## CuAsSe (Pbcn), (100) surface, ending in CuSe over As
r²SCAN results
tensile surface stress averaged over directions: 0.0 N/m

## Sc4C3 (I-43d), (100) surface, ending in half a plane of C over 2 Sc
r²SCAN results
tensile surface stress averaged over directions: 1.3 N/m

## monoclinic Ti₂ZnSrO₆ (110) (C2/c), O termination above Sr
r²SCAN results
tensile surface stress averaged over directions: 0.6 N/m

## orthorhombic SnIn₅Mg₆ (011) (Immm), half a plane of Sn termination above Mg
r²SCAN results
tensile surface stress averaged over directions: 0.5 N/m

## trigonal Ti₉O₂N₄ (112̄3) (P3̄c1), half a plane of O₂N₄ termination above 9 Ti
r²SCAN results
tensile surface stress averaged over directions: 1.1 N/m

## rhombohedral ScKO₂ (0001) (R3̄m), half a plane of K termination above O
r²SCAN results
remark: The ionisation energy lies outside the usual range, so it may be wrong; The electron affinity lies outside the usual range, so it may be wrong
tensile surface stress averaged over directions: 0.3 N/m

## orthorhombic La₃BO₃N₂ (100) (Pnma), O termination above O and O
r²SCAN results
tensile surface stress averaged over directions: 1.9 N/m

## triclinic Sr₂NiSe₃O₉ (010) (P1̄), O termination above SrSe
r2SCAN+U results
tensile surface stress averaged over directions: -0.4 N/m

## orthorhombic MgSrBaAsP (010) (Cmc2₁), Ba termination above P
r2SCAN+rVV10 results
tensile surface stress averaged over directions: -0.4 N/m

## cubic CdCu₄Yb (100) (F4̄3m), half a plane of Cd termination above 2 Cu
r²SCAN results
tensile surface stress averaged over directions: 0.5 N/m

## B2 nickel monoaluminide (110) (Pm3̄m), NiAl termination above NiAl
r²SCAN results
tensile surface stress averaged over directions: 3.4 N/m

## tetragonal SnPtO₄ (100) (I4₁md), O termination above PtSnO₂
r²SCAN results
tensile surface stress averaged over directions: 1.5 N/m

## C22H24CuN4O4 (P-1), (010) surface, ending in H (out of C2H) over CH2, 2 C (out of C2H) and H
r2SCAN+rVV10 results
tensile surface stress averaged over directions: 0.0 N/m

## hexagonal TiAlCe₃S₇ (101̄0) (P6₃), S termination above S and Ce
r²SCAN results
tensile surface stress averaged over directions: 1.0 N/m

## GdTe2 (P4/nmm), (100) surface, ending in half a plane of GdTe2 over GdTe2
r2SCAN+rVV10 results
tensile surface stress averaged over directions: 0.7 N/m

## monoclinic PdTe₅ (100) (P2/m), Te termination above Te and PdTe
r2SCAN+rVV10 results
tensile surface stress averaged over directions: 0.9 N/m